At the r²SCAN+rVV10 level, initially bare CoSi2(111), ending in a Si-Co-Si trilayer, after adsorbing 3.6 F per nm² (1.10 nm² cell) shows a work function of 5.87 eV and a change in work function from the unmodified surface of 0.54 eV. At the rev-vdW-DF2//r²SCAN+rVV10 level, tetrakis(tert-butoxo)hafnium adsorbed on a full inhibitor layer of ethanol (bound by EtOH → C2H5O* + ½ H2; 5.7 per nm²), less one molecule per cell, on bare Ru(0001) (1.57 nm² cell) (remark: not checked against measurements) shows a molecular adsorption energy (negative if bound) of -0.75 eV. At the DFT-PBEsol level, the band of the O-H stretch of OH bonded to Hf (one mode per cell) at the reacting site before the step O-H* + ZnEt2 → O-ZnEt* + C2H6 on hydroxylated (-111) surface of monoclinic HfO2 with 2.3 terminal OH/nm² and 2.3 bridging OH/nm² (lateral cell size 1.3 nm²) shows a mean length of the stretching bonds of 0.972 Å. According to HSE06 on r²SCAN geometries, an O atom (bonded to 1 In and 2 Zn; 2.23 Å from the defect) at an O vacancy holding one H (charge -1; as H on metal; the missing O was bonded to 1 Ga and 3 Zn; nearest metals Ga at 1.7 Å, Zn at 1.8 Å, Zn at 2.1 Å, Ga at 3.7 Å and In at 3.7 Å) in a-InGaZnO4 (low density, 4.75 g/cc) (remark: such values missed their lab check; a learned potential made the glass; it may ionize in a larger cell; metals trap two of the electrons, and in HSE06 such forms are almost never as stable as charge +1) has a quadrupole coupling C_Q of ¹⁷O of -3.12 MHz. According to r²SCAN-D4//ωB97X-D3(BJ), the gas-phase dissociative ionization e⁻ + RhMeCl2 → RhMeCl + Cl⁺ + 2 e⁻ (remark: not checked against measurements; a ground state's spin is unsure) has a thermochemical threshold energy at 0 K of 16.41 eV. At the RPBE level, Al-site Cl at the [001] symmetric tilt Σ5 (210) boundary in the L1₂ intermetallic Al3Sc (one segregated atom for every 1.12 nm² of boundary) (remark: not checked against measurements) shows a Rice-Wang change in the work of separation per solute atom (negative if embrittling) (solute at its most stable site on either fracture surface) of -2.92 eV. According to RPBE//r²SCAN+rVV10, the etch step HBr(g) → Br (on 1 Al) + H (on 1 O) (HBr splitting its H-Br bond, starting over Al and O) on adsorbate-free amorphous Al2O3 (periodic slab with a lateral area of 1.11 nm²) (remark: not checked against measurements; one patch of a glass that a learned potential made) has an adsorption energy before reaction (negative if bound) of 0.05 eV and a reaction energy (from the separated reactants to the product) of -1.88 eV. According to transition-state theory with Eckart tunneling on r²SCAN-D4//ωB97X-D3(BJ), the gas-phase ligand exchange SiH(CH3)3 + Al(CH3)3 → Si(CH3)4 + AlH(CH3)2 (remark: not checked against measurements) has a log10 of the rate constant in cm³ molecule⁻¹ s⁻¹ (100 °C, high-pressure limit) of -27.1, a log10 of the rate constant in cm³ molecule⁻¹ s⁻¹ (200 °C, high-pressure limit) of -24.6, a log10 of the rate constant in cm³ molecule⁻¹ s⁻¹ (300 °C, high-pressure limit) of -22.9 and a log10 of the rate constant in cm³ molecule⁻¹ s⁻¹ (400 °C, high-pressure limit) of -21.7. At the rev-vdW-DF2 level, adsorbed H atom on Cl-precovered Ir(111), Cl precoverage 6.8 × 10¹⁴ cm⁻² (simulation cell of 1.03 nm² in the surface plane) shows a shortest bond from adsorbate H to surface Ir of 1.60 Å. At the r²SCAN+rVV10//rev-vdW-DF2 level, the reaction 2 RuCl4(g) + 7 SiH4(g) → Ru2Si3(s) + 4 SiCl2(g) + 14 H2(g) (remark: this method missed its lab check, putting depositions too far uphill) shows an electronic reaction energy of -7.05 eV, a reaction free energy with each gas at 1 bar (200 °C) of -12.51 eV, a reaction free energy with each gas at 1 bar (300 °C) of -13.53 eV and a reaction free energy with each gas at 1 bar (400 °C) of -14.58 eV. At the r²SCAN+rVV10 on rev-vdW-DF2 geometries level, an ordered monolayer of the carboxylic acid C13H26O2 (R-COOH → RCOO* + ½ H2, R = dodecyl) on pristine Cu(111) (grafting density 4.55 molecules/nm², 1 per simulation cell) (remark: not checked against measurements) shows a reaction energy per molecule (from the uncoated surface and the gas, negative if favourable) of -1.76 eV and a work function of the uncoated surface of 4.94 eV. At the HSE06 ΔSCF on r²SCAN+rVV10 geometries level, a B atom (bonded to 3 Cl, and to O of the surface) of intact adsorbed BCl3 on α-cristobalite SiO2(101) with 4.9 single silanols per nm² (coverage 0.61 per nm²) (remark: not checked against measurements) shows a core-level B 1s binding-energy shift (relative to B bonded to 3 Cl in gaseous BCl3) of -1.11 eV.